hybrid DFT (HSE06) predicts that a Zr atom (bonded to 6 O at 2.04 to 2.32 Å; 2.3 Å from the defect's centre; 3.0 Å into the amorphous Hf0.5Zr0.5O2 from the SiO2/Hf0.5Zr0.5O2 interface nearest the channel's lower face) at an O vacancy (charge 0; 2.8 Å into the amorphous Hf0.5Zr0.5O2 from the SiO2/Hf0.5Zr0.5O2 interface nearest the channel's lower face) in a stack of Hf0.5Zr0.5O2/SiO2 on Si(001) (remark: one small model of the interface) has a zirconium partial atomic charge (IAO scheme, ground state) of 1.44 e.
r2SCAN+rVV10 with HSE06 band edges predicts that Cd on Mo's site in 2H-MoSe2 (P63/mmc) (in the growth that favours it most, with chemical potentials relative to the elements of -1.45 eV for Cd and -2.27 eV for Mo) (remark: the defect may not keep this charge in a larger cell; not checked against measurements) has an E_f(q = +2, E_F = E_VBM) of 4.48 eV.
rev-vdW-DF2 gives Al(N(CH3)2)(MeCp) adsorbed on Al-terminated D023-ZrAl3(110) an intramolecular Al–N bond length of the adsorbed species of 1.97 Å and an intramolecular C–N bond length of the adsorbed species of 1.48 Å.
r2SCAN with a full core hole predicts that an O atom (of a hydroxyl; neighbours In at 2.10 Å (which has 5 O), Zn at 2.14 Å (4 O), Zn at 2.23 Å (4 O); H at 0.975 Å; 0.97 Å from the defect) at interstitial H (charge +1; as a hydroxyl; nearest metals Zn at 2.3 Å, Zn at 2.6 Å, In at 2.7 Å, Ga at 2.7 Å and Zn at 2.7 Å) in non-crystalline InGaZnO₄ formed by cooling at 270 kelvin per picosecond (remark: such values missed their lab check; a learned potential made the glass) has an O K-edge absorption onset shift relative to the same atom without the defect of 1.59 eV and an O K-edge XANES centroid shift (same atom, with defect minus without) of 0.49 eV.
ωB97X-D3(BJ) predicts that the gas-phase protolysis GaF3 + CH3CH(CH3)OH → Ga(CH3CH(CH3)O)F2 + HF has a distance between the Ga and F atoms of the reacting bond in the first reactant of 1.73 Å, a Mayer bond order (MBO) of the reactive Ga–F bond in the first reactant of 1.06, a Hirshfeld charge of Ga in the first reactant of 0.83 e, a reacting H-O bond distance in reactant 2 of 0.96 Å and a Mayer bond order of the reacting H-O bond in the second reactant of 0.98.
r2SCAN+rVV10 on rescaled rev-vdW-DF2 geometries predicts that one substitutional silver atom on the molybdenum sublattice 1.2 Å below the hexagonal MoSi₂(101̄1) surface terminated by silicon (Ag displaced from the lattice site after relaxation) (remark: the same calculation in rev-vdW-DF2 missed its lab check on pure metals) has a formation energy of substitutional Ag on the Mo site (referenced to the elemental solids) of 2.19 eV and a segregation energy relative to the equivalent site 4.6 Å below the surface (negative if this site is favored) of -1.53 eV.
PBEsol ΔSCF on r2SCAN+rVV10 geometries predicts that a C atom (in C3H6O2; bonded to 2 H and 2 C) of reacted EtCOOH (turned into C4H9O2 (with CH3 from the slab, on Si)) on amorphous SiO₂ terminated with 2.1 OSiMe3 and 2.1 OH per nm² (surface coverage 0.69 nm⁻²) (remark: not checked against measurements; one small patch, and a learned potential made the glass; the surface is metastable, as it has a lower form; other products may be lower) has a core-level C 1s binding-energy shift (relative to C bonded to 2 H and 2 C in gaseous EtCOOH) of -1.87 eV.
HSE06-D3(BJ)//r2SCAN+rVV10 predicts that the reaction O-H* + O-Ta(NtBu)(NEt2)2* → (O)2Ta(NtBu)(NEt2)* + HNEt2 (later ligand exchange; following O-H* + Ta(NtBu)(NEt2)3 → O-Ta(NtBu)(NEt2)2* + HNEt2; the grafted Ta is bonded to two O and one OH of the surface) on hydroxylated monoclinic HfO2(001), with 7.6 bridging OH per nm² (1.06 nm² cell) (remark: r2SCAN+rVV10 missed its lab check on barriers) has an activation energy E_a of 1.15 eV and a reverse barrier height measured from the adsorbed product state of 1.19 eV.